When ordered AlP0.25As0.5Sb0.25 [P3m1, trigonal] is calculated with DFT (r2SCAN), the calculated Eg is 0.98 eV.
When ordered Sn0.8Ge0.2SSe [P3m1, trigonal] (uniaxial strain ∥ [11-20]: -3%, transverse dimensions constant) is calculated with PBE+D3(BJ), the calculated Eg is 0.00 eV.
We ran DFT (PBE) on Ge7Pb [P3m1, trigonal] (uniaxial strain ε = +3.6% along [1-100]) and found that its calculated Eg is 0.00 eV.
When a sheet of GeI2 is calculated with WC, the calculated Eg is 2.04 eV.